## NbNi$_2$Al$_5$ [I4/mmm]
r²SCAN results
density: 5.19 g cm⁻³
energy above the lowest-energy combination of other phases: 28 meV per atom
cohesive energy E$_c$: 4.77 eV atom⁻¹
density of states at the Fermi level: 0.28 per eV per atom

## K$_2$Na$_5$ [C2/c]
r²SCAN results
density: 0.96 g cm⁻³
energy above the lowest-energy combination of other phases: 29 meV per atom
cohesive energy E$_c$: 0.99 eV atom⁻¹
density of states at the Fermi level: 0.53 per eV per atom

## NaCaYCdF$_8$ [I-4m2]
r²SCAN results
density: 4.38 g cm⁻³
energy above the lowest-energy combination of other phases: 16 meV per atom
cohesive energy E$_c$: 4.96 eV atom⁻¹

## DyTaO$_4$ [C2/c]
r²SCAN results
density: 9.22 g cm⁻³
energy above the lowest-energy combination of other phases: 5 meV per atom

## Ba$_3$BiO [Pm-3m]
r2SCAN+rVV10 results
density: 6.67 g cm⁻³
energy above the lowest-energy combination of other phases: 25 meV per atom
cohesive energy E$_c$: 4.17 eV atom⁻¹
density of states at the Fermi level: 0.53 per eV per atom

## BaPuO$_3$ [Pm-3m]
r²SCAN results
density: 8.41 g cm⁻³
energy above the lowest-energy combination of other phases: 46 meV per atom
cohesive energy E$_c$: 6.05 eV atom⁻¹
experimental value: density = 8.52 g/cm³ (cubic)

## FeIr$_5$ [Cmmm]
r²SCAN results
density: 20.22 g cm⁻³
energy above the lowest-energy combination of other phases: 22 meV per atom
cohesive energy E$_c$: 6.78 eV atom⁻¹
density of states at the Fermi level: 0.77 per eV per atom

## Mg$_4$CoIn$_7$Sn$_4$As$_{16}$ [I-4]
r2SCAN+rVV10 results
density: 5.04 g cm⁻³
energy above the lowest-energy combination of other phases: 58 meV per atom
cohesive energy E$_c$: 3.25 eV atom⁻¹
density of states at the Fermi level: 0.14 per eV per atom

## BiAlO$_2$ [P6$_3$/mmc]
r²SCAN results
density: 8.17 g cm⁻³
energy above the lowest-energy combination of other phases: 339 meV per atom
cohesive energy E$_c$: 4.90 eV atom⁻¹
density of states at the Fermi level: 0.13 per eV per atom

## Fe$_7$Ga$_3$ [R-3m]
r²SCAN results
density: 8.09 g cm⁻³
energy above the lowest-energy combination of other phases: 72 meV per atom
cohesive energy E$_c$: 4.17 eV atom⁻¹
density of states at the Fermi level: 0.91 per eV per atom

## Ti3NbIr2 [P4mm]
r²SCAN results
density: 10.98 g cm⁻³
energy above the lowest-energy combination of other phases: 64 meV per atom
cohesive energy E$_c$: 6.46 eV atom⁻¹
density of states at the Fermi level: 0.30 per eV per atom

## ZrOSe [P2$_1$3]
r²SCAN results
density: 6.19 g cm⁻³
energy above the lowest-energy combination of other phases: 34 meV per atom
cohesive energy E$_c$: 6.31 eV atom⁻¹